DFT results

When a tellurium substitutional (TeSi) in diamond cubic Si (Fd-3m) (q = +2, without phonon-carrier scattering) is calculated with HSE06 (partly with r²SCAN force constants) + T-matrix and Boltzmann transport (remark: the same calculation in r2SCAN missed its lab check on dopants that give free carriers; rough, as it's largely extrapolated to long waves), the κph (T = 300 K, n_def = 1 × 10²¹ cm⁻³) is 24.1 W m-1 K-1.

We ran DFT-r2SCAN on an O atom (bonded to 3 In and 1 Ga; 2.64 Å from the defect) at interstitial H (charge -1; as a hydroxyl; nearest metals Ga at 2.3 Å, In at 2.5 Å, In at 2.7 Å, In at 2.7 Å and In at 2.9 Å) in amorphous oxide of In and Ga in the atomic ratio 1:1 (remark: not checked against measurements; a learned potential made the glass; metals trap two of the electrons, and in HSE06 such forms are almost never as stable as charge +1; without the cell's charged background, about 0.2 eV higher per unit of positive charge; with the core hole its sign may differ) and found that its initial-state O 1s core-level binding energy shift relative to the O average in the defect-free film is 0.04 eV and its O 1s binding energy shift in the initial-state approximation, relative to the same atom without the defect is -0.01 eV.

When solution-phase [Ir(NH3)5(H2O)]⁴⁺ in H2O (octahedral, spin multiplicity 2) is calculated with ωB97M-V/SMD//B3LYP-D4 with no outer waters, the lowest Wiberg bond order from Ir to ammonia is 0.47, the highest Wiberg bond order from Ir to ammonia is 0.57 and the Wiberg bond index for Ir–O(aqua) is 0.51.

When H2O/Cu(111), clean surface (molecular adsorption, coverage 1.14 nm⁻²) is calculated with RPBE (remark: the same calculation in r2SCAN+rVV10 missed its lab check), the Ead (negative values indicate attraction to the surface) is -0.03 eV.

When the gas-phase dissociative ionization e⁻ + SrCp → Sr⁺ + Cp + 2 e⁻ is calculated with r²SCAN-D4//ωB97X-D3(BJ) (remark: not checked against measurements), the minimum energy thermochemically required for the reaction at 0 K is 8.63 eV.

When Ru interstitial in a-Ti42C17N41 (initial guess: largest voids, structure relaxed, mean across sites) is calculated with DFT-r2SCAN (remark: a learned potential made the glass), the Bader effective charge of Ru at the easiest hop's saddle, positive for electron loss is 0.30 e, the Bader volume of Ru at the transition state of the easiest hop is 17.1 Å^3, the local moment on the Ru atom at the top of the lowest migration barrier is 0.0 μB and the Ru nearest-neighbor distance in the transition state of the easiest hop is 2.02 Å.

We ran r²SCAN-D4//ωB97X-D3(BJ) on the gas-phase dissociative electron attachment e⁻ + InH(NMe2) → InH + NMe2⁻ (remark: not checked against measurements) and found that its minimum energy thermochemically required for the reaction at 0 K is 0.69 eV.

When the cleavage of adsorbed SiCl2N(CH3)2 into adsorbed SiClN(CH3)2 and one Cl adatom on the Si-terminated (021) face of TiSi2 in the C49 structure (lattice constants ordered a < c < b) is calculated with RPBE//rev-vdW-DF2 (remark: not checked against measurements), the ΔrE for separately adsorbed species is -0.58 eV.

When an In atom (bonded to 5 O at 2.11 to 2.18 Å) in amorphous In-Ga-Zn oxide (In:Ga:Zn = 2:1:1) (defect-free, quenched sample 4) is calculated with DFT-r2SCAN (remark: such values missed their lab check, which had only other elements; a learned potential made the glass), the QCC C_Q for In-115 is 270 MHz and the electric-field-gradient (EFG) asymmetry η is 0.61.

We ran PBEsol + Landauer transport on Sn at the Σ13 (510) symmetric tilt boundary with a [001] tilt axis in bcc molybdenum (dopant on Mo site, 3.95 dopant atoms/nm²) (remark: the same calculation in r2SCAN missed its lab check on pure metals' clean boundaries; may not be converged) and found that its solute contribution to the specific grain boundary resistance is 0.374 fΩ m², its ASR (area-specific resistance) is 0.934 fΩ m², its electron reflection coefficient R (mean) is 54.3 % and its Landauer–Büttiker conductance per unit area is 0.5816 ×10¹⁵ S/m².

When the step along [1-11] on the (110) surface of W (Im-3m) (unreconstructed, one layer high) is calculated with DFT-PBEsol (remark: not checked against measurements; not resolved from the numerical error), the inverse-square step repulsion constant A (A/w² contribution to the step energy per length at separation w) is 29 meV Å.

When the removal of one chlorine atom from an isolated IrO2Cl molecule to leave IrO2 is calculated with B2GP-PLYP-D3(BJ)//ωB97X-D3(BJ) (remark: not checked against measurements), the bond dissociation energy D_0 is 3.54 eV.

When one impact of a neutral 6.8 eV Xe atom on bare Pt(111) (incident at 45° from the normal, on a line that passes 1.40 Å from Pt at the top and 1.12 Å from Pt at the top, slab at 0 K, depths below the host's highest atom, negative above it) is calculated with r²SCAN molecular dynamics (remark: one trajectory, not a mean), the projectile KE after 128.4 fs is 3.43 eV, the projectile KE after 134.2 fs is 3.21 eV, the projectile KE after 191.9 fs is 3.77 eV, the projectile KE after 246.3 fs is 3.94 eV, the projectile KE after 300.4 fs is 3.89 eV and the projectile KE after 354.9 fs is 3.85 eV.

We ran PBE0-D3(BJ)/SMD//B3LYP-D4 on the aqueous-phase reaction between H2O and SiH2(OH)(SiH2PH2) forming SiH2(OH)2 and SiH3(PH2) (undissociated species, c = 1 mol/L, pure H2O as implicit solvent only) (remark: checked against only a few measurements) and found that its free energy of reaction ΔGr (T = 25 °C) is -93.3 kJ/mol.

We ran DFT (LDA) on Ca/Hf co-substituted wurtzite GaN with cation-site fractions of 8.33% Ca and 8.33% Hf (zero stress, one Ga40Ca4Hf4N48 SQS supercell, best unconstrained minimum-energy path found for switching 48 f.u.) (remark: not checked against measurements) and found that its ferroelectric switching barrier is 92.4 meV per formula unit.

We ran ωB97M-V//ωB97X-D3(BJ) on gaseous AlHMeCl (name: chlorohydrido(methyl)aluminium) (remark: not checked against measurements) and found that its electron affinity (adiabatic) is 0.32 eV and its E(neutral) − E(anion) at the anion's equilibrium geometry is 1.23 eV.

When a surface Al atom (bonded to 9 Al, and to C of the adsorbate; 0.1 Å above the adsorbate-free surface's top heavy atom) beside intact adsorbed CO on Al(111) (clean surface) (adsorption density 0.91 nm⁻²) is calculated with r²SCAN ΔSCF on r²SCAN+rVV10 geometries (remark: its lab check passed, but had no case like this), the Al 2p3/2 XPS peak position on a Fermi-referenced binding-energy scale calibrated with one measured line is 72.91 eV, the ΔEB(Al 2p3/2) relative to the substrate line is 0.26 eV, the Al 2p3/2 CLS in the initial-state approximation, relative to the substrate peak is 0.17 eV and the screening component of the substrate-referenced aluminum 2p3/2 binding-energy shift is 0.09 eV.

We ran rev-vdW-DF2//r²SCAN+rVV10 on (tert-butyl)phosphine adsorbed on bare Si0.5Ge0.5(100), with buckled dimers (p(2×2)) (1.22 nm² cell) (remark: not checked against measurements; one random arrangement of the alloy) and found that its ΔE_ads for the molecularly adsorbed state (negative = stable) is -1.52 eV.

When HF/m-HfO2(-111) at a coverage of 0.8 HF per nm², starting from the clean surface (1.31 nm^2 surface supercell) is calculated with HSE06//r²SCAN+rVV10 (remark: a rebuilt layer, which a real surface needn't reach), the change in the vacuum level from the unmodified surface, with potentials aligned deep in the slab is -0.15 eV.

We ran HISS on N on Si's site in β-Si3N4 (P63/m) (net spin 0 μB at charge -3 and 1 μB at charge -4, in a metastable form at charge -3) (remark: a lower electronic state was found; one charge is never the lowest (negative U); the same atoms are lower as another defect; an unsure charge correction; one vibration describes it poorly; such values missed their lab check) and found that its dimensionless Huang–Rhys coupling constant S for the defect relaxing in charge state -3 from its charge -4 geometry is 23, its effective vibrational quantum ħΩ at charge -3 along the generalized coordinate Q between charge states -3 and -4 is 66 meV, its effective vibrational quantum ħΩ at charge -4 along the generalized coordinate Q between charge states -3 and -4 is 55 meV and its FWHM at 0 K of the luminescence from hole capture by a centre of charge -4 is 0.49 eV.

When the Al(111)/wz-Al0.67Sc0.33N(0001)/Al(111) heterostructure under short-circuit conditions (10 cation layers thick, ordered alloy with zigzag minority-cation chains, fcc Al strained to match the film, abrupt interfaces, single domain, layers numbered from the interface the polarization points away from) is calculated with r²SCAN+rVV10 (remark: not checked against measurements; an electrode reconstructed), the DOS(EF) of cation plane 1 is 0.029 per eV per cation, the DOS(EF) of cation plane 2 is 0.0038 per eV per cation, the DOS(EF) of cation plane 3 is 0.00051 per eV per cation, the DOS(EF) of cation plane 4 is 9.8e-05 per eV per cation, the DOS(EF) of cation plane 5 is 2.1e-05 per eV per cation and the DOS(EF) of cation plane 6 is 3.6e-05 per eV per cation.

When one Sc atom on a substrate-free 1H-WS2 single layer with an isolated S vacancy in the upper atomic plane of S is calculated with RPBE on r²SCAN+rVV10 geometries (remark: not checked against measurements), the energy barrier for penetration through the sheet from above, measured from the landing site is 6.59 eV and the penetration barrier from below, relative to the landing site is 4.31 eV.

We ran DFT-r2SCAN on an O atom (bonded to 3 In; 3.97 Å from the defect) at interstitial H (charge -1; as a hydroxyl; nearest metals In at 2.3 Å, In at 2.6 Å, In at 2.7 Å, In at 2.8 Å and In at 3.0 Å) in amorphous In2O3 (remark: such values missed their lab check; a learned potential made the glass; it may ionize in a larger cell; metals trap two of the electrons, and in HSE06 such forms are almost never as stable as charge +1; includes a lasting rearrangement of the glass) and found that its ¹⁷O quadrupole coupling constant (C_Q) is 4.41 MHz and its electric-field-gradient (EFG) asymmetry η is 0.54.

We ran RPBE//rev-vdW-DF2 on the reaction RhCp(CO)2* → Rh(cyclo[CCHCHCHCH])(CO)2* + H* on Al/Rh-terminated RhAl(110) and found that its forward activation barrier from the adsorbed reactant is 1.03 eV and its TS energy vs. gas-phase reactant is -0.02 eV.